First-principles data

| crystal | symmetry | case | method | ⟨δ⟩ relative to CaSnO₃ or SnO₂ [mm/s] |
|---|---|---|---|---|
| tetragonal Sn₄Sc₁₀N₃ | I4/mmm | 119Sn Mössbauer effect | r²SCAN | 1.67 |
| tetragonal Sn₂Ag₂Ba | P4/nmm | 119Sn Mössbauer effect | r²SCAN | 2.13 |
| monoclinic Sn₈Ag₃Sr₃ | C2/m | 119Sn Mössbauer effect | r²SCAN | 2.40 |
| hexagonal SnAgCa | P-6m2 | 119Sn Mössbauer effect | r²SCAN | 1.87 |
| La3Ni2Sn4 | C2/m | 119Sn Mössbauer spectrum | r²SCAN | 1.86 |
| La10Sn4O3 | I4/mmm | 119Sn Mössbauer spectrum | r²SCAN | 1.79 |
| Y2CuSn3 | Fmmm | 119Sn Mössbauer spectrum | r²SCAN | 1.73 |
| Ba2Ir3InSn4 | P-4m2 | 119Sn Mössbauer spectrum | r²SCAN | 1.77 |
| Rh2InSn2 | Pmmn | 119Sn Mössbauer spectrum | r²SCAN | 1.77 |
| Sc4Nb2Sn3N3 | C2/c | 119Sn Mössbauer spectrum | r²SCAN | 2.06 |
| tetragonal Sn₄AuCa₅ | P4/mmm | 119Sn Mössbauer effect | r²SCAN | 2.21 |
| tetragonal Sn₃Pt₁₂Ta | P4/mmm | 119Sn Mössbauer effect | r²SCAN | 1.38 |